Simulation summary

We ran r2SCAN+rVV10 on Ge5Se6 (C2/m) and found that its bulk modulus is 48 GPa.